Calculated properties

Pb₃SiGe₄ (Amm2, orthorhombic), lattice fixed to that of Sn₃SiGe₄
functional: r2SCAN
average nearest-neighbor distance: 2.518 Å
mean distance d_avg of the 4 nearest atoms from the Pb site: 2.696 Å

Al₂BP₂As (I4̄m2, tetragonal), uniaxial strain ∥ [100]: +2%
functional: r2SCAN
V/N: 18.3 Å³/atom

Hg4S3Te (R3m)
functional: PBEsol
V/N: 27.5 Å³/atom

rhombohedral WS₂, +2.4% [112̄0]/[11̄00] shear strain
functional: r²SCAN+D3(BJ)
lowest optical phonon frequency at Γ (imaginary shown as negative): 297.8 cm⁻¹

BiSbIn2O6 (Pmn21)
functional: r2SCAN
formation enthalpy: -1.51 eV per atom

SrCa2PbTe4 (P2/m)
functional: PET-MAD-S 1.6 (machine-learned potential)
formation enthalpy: -1.60 eV per atom

Ti₃WNi₂ (P4/mmm, tetragonal)
functional: TM
DOS within ~0.2 eV of EF: 1.160 states/eV per atom

LaScGa₂ (P4/mmm, tetragonal)
functional: r²SCAN+SOC
formation enthalpy: -0.65 eV per atom